Computed values

[PBEsol ΔSCF on r2SCAN+rVV10 geometries] a-SiO₂ (4.1 OH/nm²), Si atom (in Cl4Si2; bonded to 3 Cl and Si) of the adsorbed product of the step O-H* + O-Si(SiCl3)Cl2* → (O)2Si(SiCl3)Cl* + HCl (earlier: Si2Cl6 binds at O-H and loses Cl as HCl; SiCl3 = trichlorosilyl), coverage 0.69 × 10¹⁴ cm⁻² (remark: not checked against measurements; one small patch, and a learned potential made the glass; the surface is metastable, as it has a lower form; the product may have lower forms): core-level Si 2p3/2 binding-energy shift (relative to Si bonded to 3 Cl and Si in gaseous Si2Cl6) = -0.79 eV
[PBEsol ΔSCF on r2SCAN+rVV10 geometries] a-Al₂O₃ (7.2 OH/nm²), Si atom (bonded to 2 H and 2 N) of intact adsorbed SiH2(NMe2)2, coverage 0.90 × 10¹⁴ cm⁻² (remark: not checked against measurements; one small patch, and a learned potential made the glass; the surface is metastable, as it has a lower form): core-level Si 2p3/2 binding-energy shift (relative to Si bonded to 2 H and 2 N in gaseous SiH2(NMe2)2) = 0.35 eV